DFT results

Within r2SCAN, monoclinic BaGa2Ge2O8 (space group P21/c) is found to have a C46 of -2.3 GPa.
Within r2SCAN, CsNaHg2F8 (space group P-1) is found to have a convex hull distance ΔE_hull of 36 meV per atom, an E_coh of 2.69 eV atom⁻¹, a density ρ of 5.56 g/cm³ and a ΔHf (incl. SOC) of -1.889 eV atom⁻¹.
Within r2SCAN+rVV10, triclinic C14H12O3 (space group P-1) is found to have an electron DOS mass mde of 4.4 mₑ, a 300 K effective density of conduction-band states NC of 2.3e+20 per cm³, an energy separation to the next conduction band of 0.23 eV, a valence-band hole effective mass of 14 mₑ, a density of states effective mass of holes of 9.4 mₑ and an effective density of states in the valence band at 300 K of 7.2e+20 per cm³.
monoclinic Cu2ZnB2O6 (space group P21/c) was studied in r2SCAN+U, where its largest magnetic moment from the spin density integrated over an atomic sphere equals 0.71 Bohr magnetons and its total energy of the lowest non-AM ordering minus that of the lowest AM ordering equals -3.3 meV per magnetic atom.
Within r2SCAN+rVV10, rhombohedral LiAgSn2Cl6 (space group R3) is found to have a VB1–VB2 splitting of 0.00 eV.
TiAu8Al2 (space group C2/m) was studied in r2SCAN, where its average Ti Bader charge equals 1.59 e, its average Au Bader charge equals -0.70 e and its average Al Bader charge equals 2.02 e.
Within r2SCAN, orthorhombic Ca3Pd3Pt (space group Cmcm) is found to have a N_3d(EF) of Ca in states/(eV·Ca atom) of 0.23, a N_4d(EF) of Pd in states/(eV·Pd atom) of 0.24 and a N_5d(EF) of Pt in states/(eV·Pt atom) of 0.39.
hexagonal Zr3Fe3CuGe2 (space group P-62m) was studied in r2SCAN, where its Vzz(Zr) equals 1.55 ×10²¹ V/m², its EFG asymmetry parameter η at the Zr site equals 0.97, its unsigned quadrupole coupling constant (QCC) of Zr equals 6.59 MHz, its max. NQR freq. (Zr) equals 1.75 MHz, its Vzz(Fe) equals 2.45 ×10²¹ V/m² and its EFG asymmetry parameter η at the Fe site equals 0.03.
cubic Co5PdS8 (space group F-43m) was studied in r2SCAN, where its dNN(Co–S) equals 2.23 Å and its dNN(Pd–S) equals 2.31 Å.
tetragonal EuRu2Si2 (space group I4/mmm) was studied in r2SCAN, where its average Eu Bader charge equals 1.43 e, its average Ru Bader charge equals -1.01 e and its average Si Bader charge equals 0.30 e.
Within r2SCAN+rVV10, C32H16CuF12N8Sb2 (space group P-1) is found to have a transport spin polarisation of -61 %.
Within HSE06, Ba2YCu4O8 (space group Cmmm) is found to have a calculated bandgap of 0.00 eV.
Within r2SCAN, tetragonal HfZr9Sn2 (space group P4/mmm) is found to have an E_f of -0.24 eV atom⁻¹.
tetragonal Y2Ni4RhGa3 (space group P-4m2) was studied in r2SCAN, where its modulus of elasticity in shear equals 38.1 GPa, its Young modulus equals 104 GPa, its lateral contraction ratio ν equals 0.37, its density ρ equals 7.65 g/cm³, its hydrostatic bulk modulus equals 130 GPa and its universal elastic anisotropy index equals 1.3.
Within r2SCAN, monoclinic cobaltous iodate (space group P21) is found to have an occupation n_3d per Co atom of 7.2, an occupied Co 3d band centre relative to the VBM of -1.99 eV, an occupation n_5p per I atom of 2.1, an occupied I 5p band centre relative to the VBM of -6.62 eV, an occupation n_2p per O atom of 4.8 and an occupied O 2p band centre relative to the VBM of -4.08 eV.
tetragonal FeIrPd (space group P4/nmm) was studied in r2SCAN, where its V/N equals 13.9 A^3/atom.
Within r2SCAN, cubic CePt3 (space group Pm-3m) is found to have a density of states at the Fermi level of 0.51 per eV per atom.
monoclinic Y4SbAs2P (space group P2/m) was studied in r2SCAN+rVV10, where its C44 equals 69.2 GPa, its C55 equals 68.7 GPa, its C66 equals 53.9 GPa, its C15 equals -19.3 GPa, its C25 equals 19.4 GPa and its C35 equals 0.5 GPa.
triclinic C28H32B2N8O2S4U (space group P-1) was studied in r2SCAN+rVV10, where its Vzz(O) equals -0.154 ×10²¹ V/m², its EFG asymmetry parameter η at the O site equals 0.93, its unsigned quadrupole coupling constant (QCC) of O equals 0.095 MHz and its max. NQR freq. (O) equals 0.025 MHz.
Within r2SCAN + spin-orbit coupling, rhombohedral HgHfF6 (space group R-3) is found to have a spin splitting of the valence band of 0.00 meV, a valence-band spin-splitting constant of 0.00 eV Å, a spin splitting ΔCB of 0.00 meV and a spin-splitting parameter α of the conduction band of 0.00 eV Å.
La4Pd3Zn (space group Pmm2) was studied in r2SCAN, where its dip position in the reflection spectrum equals 400 nm and its minimum reflectance of the dip equals 41 %.
Within r2SCAN, rhombohedral CdGa4P4S (space group R3m) is found to have an average atomic basin volume of cadmium from Bader analysis of 20.3 Å3, an average atomic basin volume of gallium from Bader analysis of 14.8 Å3, an average atomic basin volume of phosphorus from Bader analysis of 26.3 Å3 and an average atomic basin volume of sulfur from Bader analysis of 26.4 Å3.
trigonal PbV2Cl6 (space group P-31m) was studied in r2SCAN+U+rVV10, where its E_f equals -1.51 eV atom⁻¹.
triclinic C26H8F2N4S4 (space group P-1) was studied in r2SCAN+rVV10, where its electron DOS mass mde equals 3.3 mₑ, its 300 K effective density of conduction-band states NC equals 1.5e+20 per cm³, its energy separation to the next conduction band equals 2.11 eV, its valence-band hole effective mass equals 7.3 mₑ, its density of states effective mass of holes equals 9.8 mₑ and its effective density of states in the valence band at 300 K equals 7.7e+20 per cm³.